* La2Fe5Ni12 (R-3m), double counting: fixed, kelvin: 600: PBEsol+DMFT at 600 K with a fixed double counting smaller of the magnetic-ion shares of the valence and conduction band edge states in DMFT, taken as 0 when no gap exists or a wide band sets it 0.0 %
* ScMnCo4 (F-43m), double counting: fixed, kelvin: 600: PBEsol+DMFT at 600 K with a fixed double counting smaller of the magnetic-ion shares of the valence and conduction band edge states in DMFT, taken as 0 when no gap exists or a wide band sets it 0.0 %
* Ni₉Sn (P4/mmm), u: 7.8, double counting: fixed, kelvin: 600: PBEsol+DMFT at 600 K with U = 7.8 eV and a fixed double counting smaller of the magnetic-ion shares of the valence and conduction band edge states in DMFT, taken as 0 when no gap exists or a wide band sets it 0.0 %
* CoICl (I2₁2₁2₁), double counting: following, kelvin: 600: PBEsol+DMFT at 600 K smaller of the magnetic-ion shares of the valence and conduction band edge states in DMFT, taken as 0 when no gap exists or a wide band sets it 69 %
* Mn₅RuO₈ (C2/m), double counting: fixed, kelvin: 600: PBEsol+DMFT at 600 K with a fixed double counting smaller of the magnetic-ion shares of the valence and conduction band edge states in DMFT, taken as 0 when no gap exists or a wide band sets it 0.0 %
* LaNiO₃ (R3̄c), j: 0.3, double counting: fixed, kelvin: 600: PBEsol+DMFT at 600 K with J = 0.3 eV and a fixed double counting smaller of the magnetic-ion shares of the valence and conduction band edge states in DMFT, taken as 0 when no gap exists or a wide band sets it 0.0 %
* Mg3VO4 (P2/c), double counting: following, kelvin: 600: PBEsol+DMFT at 600 K smaller of the magnetic-ion shares of the valence and conduction band edge states in DMFT, taken as 0 when no gap exists or a wide band sets it 74 %
* Mn3O4 (I41/amd), double counting: following, kelvin: 600: PBEsol+DMFT at 600 K smaller of the magnetic-ion shares of the valence and conduction band edge states in DMFT, taken as 0 when no gap exists or a wide band sets it 62 %, average long-lived magnetic moment of the Mn atoms from DMFT 4.2 Bohr magnetons
* Ba₂BiFeO₆ (Fm3̄m), double counting: following, kelvin: 600: PBEsol+DMFT at 600 K smaller of the magnetic-ion shares of the valence and conduction band edge states in DMFT, taken as 0 when no gap exists or a wide band sets it 0.0 %
* La₂Co₃O₂Se₄ (P4̄m2), double counting: following, kelvin: 600: PBEsol+DMFT at 600 K smaller of the magnetic-ion shares of the valence and conduction band edge states in DMFT, taken as 0 when no gap exists or a wide band sets it 52 %
* Ba₂FeO₄ (Cmce), double counting: fixed, kelvin: 600: PBEsol+DMFT at 600 K with a fixed double counting smaller of the magnetic-ion shares of the valence and conduction band edge states in DMFT, taken as 0 when no gap exists or a wide band sets it 0.0 %
* rock-salt manganous oxide, u: 6.8, double counting: following, kelvin: 600: PBEsol+DMFT at 600 K with U = 6.8 eV smaller of the magnetic-ion shares of the valence and conduction band edge states in DMFT, taken as 0 when no gap exists or a wide band sets it 0.0 %